First-principles data

Within r2SCAN+rVV10, t-phase ZrO2 (P42/nmc) with 6.25% Gd (cation-site basis) and 1.56% compensating O vacancies (O-site basis) (on a (001) polar-phase template at -3% epitaxial strain, in its own energetically favored orientation, one Zr30Gd2O63 quasirandom configuration) is found to have a mean qB(Gd) of 2.21 e, a mean qB(Zr) of 2.69 e and a mean qB(O) of -1.35 e. Within r2SCAN+rVV10, Gd:Hf0.5Zr0.5O2 in the antipolar Pbca phase, 6.25 cation% Gd, with compensating V_O on 1.56% of O sites (on a (001) polar-phase template at -3% epitaxial strain, in its own energetically favored orientation, one Hf15Zr15Gd2O63 quasirandom configuration) is found to have a mean qB(Gd) of 2.19 e, a mean qB(Hf) of 2.72 e, a mean qB(Zr) of 2.68 e and a mean qB(O) of -1.36 e.